First-principles data

According to HSE06, ZnCd3In2P2N8 in P1 (remark: doubtful: it includes the strain energy of another functional's geometry) has an enthalpy of mixing ΔH_mix from the Pmn21 end members Zn2InPN4 and Cd2InPN4 of 12.87 meV atom⁻¹.
According to r²SCAN+D4, ordered Zn1.5Cd0.5InPN4 in P1 (remark: doubtful: it includes the strain energy of another functional's geometry) has an enthalpy of mixing ΔH_mix from the Pmn21 end members Zn2InPN4 and Cd2InPN4 of 12.93 meV atom⁻¹.